[r2SCAN meta-GGA] tetragonal Hf₃Os [I-42m]: formation energy = -0.32 eV/atom
[r2SCAN meta-GGA] trigonal NaInP₂Se₆ [P-31c]: shear modulus G = 12 GPa, modulus of elasticity in tension = 28 GPa
[r2SCAN+rVV10] trigonal LaAgZnAs₂ [P3m1]: formation energy = -0.81 eV/atom
[r2SCAN+rVV10] trigonal Mg₂Al₂S₅ [P-3m1]: highest principal lattice thermal conductivity (LTC) at room temperature from an r2SCAN phonon BTE calculation = 15.38 W/mK
[r2SCAN meta-GGA] hexagonal ScTi [P-6m2], (10-12) face: E_surf = 1.51 J/m2
[r2SCAN meta-GGA] Hf3Ag4 [I4/mmm]: compression modulus = 130 GPa
[r2SCAN meta-GGA] rhombohedral Sc₃Al₅O₁₂ [R-3]: average volume per atom = 9.7 Å³ per atom
[DFT (r2SCAN)] hexagonal FeInO₃, start: r²SCAN: r2SCAN mean-field band gap underlying one-shot GW = 1.32 eV
[r2SCAN meta-GGA] rhombohedral Mo₄Ru [R-3m], (11-20) face: work function Φ = 4.62 eV
[time-dependent r2SCAN] orthorhombic FeIr₅Al₆ [Cmmm]: energy loss at the strongest EEL peak by time-dependent density functional theory = 24.4 eV
[the bands' velocities (r2SCAN, with PBEsol's spin-orbit correction)] tetragonal Ta₅Ge₃ [I4/mcm]: unscreened free-carrier plasma energy (r2SCAN meta-GGA, any SOC correction included) = 3.59 eV
[r2SCAN meta-GGA] hexagonal Sr₄Cd₃Si₅ [P-6m2]: average volume per atom = 26.0 Å³ per atom
[r2SCAN meta-GGA] tetragonal NdZrH₄ [P4/mmm]: density = 5.94 g/cm^3, signed distance to the hull of all other phases (positive above) = 29 meV per atom, DOS at the Fermi level = 0.18 per eV per atom
[PBE0, of the electrons alone, at long wavelengths] orthorhombic Ca₅Ga₆O₁₄ [Cmc2₁]: birefringence = 0.004, index of refraction (n) = 1.749
[r2SCAN meta-GGA] orthorhombic Ta₆W₅Ru [Immm]: formation energy = -0.19 eV/atom
[r2SCAN+rVV10] monoclinic Ag₂CdSnSe₂S₂ [C2], (100) face (remark: may be polar): E_surf = 0.94 J/m2
[DD-r2SCANH with spin-orbit coupling] NbO(AsO4) [P4/n]: theoretical band gap = 5.92 eV
[G0W0@r2SCAN] rhombohedral Ta₃Pd₂ [R-3m]: τe at 2 eV (G₀W₀) = 5.6 fs, G₀W₀ IMFP for 2 eV electrons = 2.6 nm, G₀W₀ IMFP for 5 eV electrons = 0.7 nm, G0W0 hole lifetime at 2 eV = 4.5 fs, hot-hole inelastic mean free path λh at 2 eV from one-shot GW = 1.6 nm
[r2SCAN+rVV10] CaGa2Te4 [Cccm], (011) surface: E_surf = 0.30 J/m2
[r2SCAN+rVV10] orthorhombic Pd₂Te [Pnma], (001) face: E_surf = 0.77 J/m2
[r2SCAN meta-GGA] orthorhombic HoPt [Cmcm], (111) face: work function Φ = 3.48 eV
[r2SCAN meta-GGA] orthorhombic FeNiAl₅ [Cmcm], (001) face, spin-unpolarized: work function Φ = 3.78 eV
[r2SCAN+rVV10] La3Sb2O [Pnma], (100) surface: work function Φ = 3.48 eV
[r2SCAN meta-GGA] monoclinic Cs₃BAs₂ [C2/c], (010) face: E_surf = 0.19 J/m2
[r2SCAN meta-GGA] hexagonal lanthanum trihydroxide [P6₃/m], (10-11) face: E_surf = 0.47 J/m2
[r2SCAN meta-GGA] orthorhombic Ti₄GaN₂ [Cmcm]: unscreened plasma frequency ωp from the r²SCAN functional = 3.07 eV, ρ(300 K) for 8 nm × 8 nm wire from r2SCAN = 26.4 uOhm cm, phonon-limited resistivity at 77 K from the Ziman formula (r2SCAN) = 2.95 uOhm cm, electron momentum relaxation time at room temperature (Drude model) = 14.4 fs, r2SCAN phonon-limited TCR at room temperature = 0.431 % per K, resistivity anisotropy ρ_max/ρ_min (r2SCAN) = 4.07
[G0W0 with spin-orbit coupling] orthorhombic SrReN₃ [Pbcm]: theoretical band gap = 2.50 eV
[r2SCAN meta-GGA] orthorhombic BiMg₂O₂(PO₄) [Cmcm] (remark: without LO-TO splitting): highest-frequency Γ mode without LO–TO splitting = 1140 cm^-1
[r2SCAN meta-GGA] A15 V3Sb [Pm-3n]: shear modulus G = 85 GPa, modulus of elasticity in tension = 223 GPa
[r2SCAN+rVV10] GdPt3Si [P4mm], (001) surface: E_surf = 1.78 J/m2
[r2SCAN meta-GGA] tetragonal tin(IV) oxide [I-42d]: shear modulus G = 6 GPa, modulus of elasticity in tension = 16 GPa [expt.: SnO2 (P42/mnm): shear modulus = 98 GPa (polycrystal, 293 K), Young's modulus = 263 GPa (298 K)]
[HSE06 hybrid DFT] tetragonal MgCd₂ZnSe₄ [I-4]: highest principal lattice thermal conductivity at room temperature from the Peierls–Boltzmann equation with the HSE06 hybrid functional = 6.28 W/mK